We ran DFT-r2SCAN on V6CoSn [Pm-3] and found that its ΔEf is -0.04 eV atom⁻¹.
We ran DFT-r2SCAN on LiPt(SO4)2 [C2/m] and found that its ΔEf is -1.30 eV atom⁻¹.
We ran DFT-r2SCAN on Th6Mn23 [Fm-3m] and found that its ΔEf is -0.04 eV atom⁻¹.
We ran DFT-r2SCAN on Fr4PdSi2O7 [P-1] and found that its ΔEf is -2.18 eV atom⁻¹.
We ran DFT-r2SCAN on Ni6InSi [P4/mmm] and found that its ΔEf is -0.23 eV atom⁻¹.
We ran DFT-r2SCAN on Y3Mg7Ir4 [C2/m] and found that its ΔEf is -0.49 eV atom⁻¹.
We ran DFT-r2SCAN on SrCd2ZnF8 [P-1] and found that its ΔEf is -2.89 eV atom⁻¹.
We ran DFT-r2SCAN on Hf4C2SbS [P-6m2] and found that its ΔEf is -1.16 eV atom⁻¹.
When Cs2Th(NO3)6 [P21/c] is calculated with DFT-r2SCAN, the ΔEf is -1.04 eV atom⁻¹.
When SrTe3 [P-421m] is calculated with r2SCAN+rVV10, the ΔEf is -0.95 eV atom⁻¹.
We ran r2SCAN+U on YbGe2VO7 [P1] and found that its ΔEf is -2.44 eV atom⁻¹.
We ran DFT-r2SCAN on Na2Ca3US6 [C2/m] and found that its ΔEf is -2.07 eV atom⁻¹.
We ran DFT-r2SCAN on RhO(OH) (rhodium(III) oxide hydroxide) [Pmn21] and found that its ΔEf is -1.02 eV atom⁻¹.
We ran r2SCAN+rVV10 on NaSnAsSe3 [P21/m] and found that its ΔEf is -0.54 eV atom⁻¹.
When NaCaFeAmO6 [F-43m] is calculated with r2SCAN+U, the ΔEf is -2.23 eV atom⁻¹.
When Hf2MnPd9 [P4/mmm] is calculated with DFT-r2SCAN, the ΔEf is -0.73 eV atom⁻¹.
We ran DFT-r2SCAN on BaNi2Al5 [Immm] and found that its ΔEf is -0.48 eV atom⁻¹.
We ran r2SCAN+rVV10 on C16H21ClNRu [P-1] and found that its ΔEf is -0.11 eV atom⁻¹.
When BaCoRuO6 [P312] is calculated with r2SCAN+U, the ΔEf is -1.57 eV atom⁻¹.
We ran r2SCAN+rVV10 on HgAuF5 [P-1] and found that its ΔEf is -1.39 eV atom⁻¹.
When GdRuO3 [Pnma] is calculated with DFT-r2SCAN, the ΔEf is -2.38 eV atom⁻¹.
When Ni14ZnAl [Amm2] is calculated with DFT-r2SCAN, the ΔEf is -0.08 eV atom⁻¹.
We ran DFT-r2SCAN on Y3Co6Al2 [Im-3m] and found that its ΔEf is -0.25 eV atom⁻¹.
When Ti8BiSb2 [C2/m] is calculated with DFT-r2SCAN, the ΔEf is -0.32 eV atom⁻¹.
We ran DFT-r2SCAN on MgTa4Se8 [P63/mmc] and found that its ΔEf is -1.04 eV atom⁻¹.
We ran r2SCAN+rVV10 on K2TlRhBr6 [R-3] and found that its ΔEf is -1.17 eV atom⁻¹.
When Y2NiGa10 [I4/mmm] is calculated with DFT-r2SCAN, the ΔEf is -0.42 eV atom⁻¹.
When Ba2Pd3P3 [Immm] is calculated with DFT-r2SCAN, the ΔEf is -0.94 eV atom⁻¹.
When Ca2MgH6 [P-3m1] is calculated with DFT-r2SCAN, the ΔEf is -0.49 eV atom⁻¹.
When YMoFe [R-3m] is calculated with DFT-r2SCAN, the ΔEf is 0.10 eV atom⁻¹.
When In3GaSb4 [P-43m] is calculated with r2SCAN+rVV10, the ΔEf is -0.19 eV atom⁻¹.
When Fr2CuCr4O14·2H2O [P-1] is calculated with r2SCAN+U, the ΔEf is -1.57 eV atom⁻¹.